First-principles data

We ran r2SCAN on Co_Pt (site 3 of 4) in In2Pt9W (#123) (on 1 of 18 sublattice sites) and found that its density of electronic states g(E) within roughly 0.4 eV on either side of the Fermi level is 0.487 states/eV per atom, its spin polarisation near the Fermi level is -14.28 % and its largest atomic spin magnetic moment is 1.999 Bohr magnetons.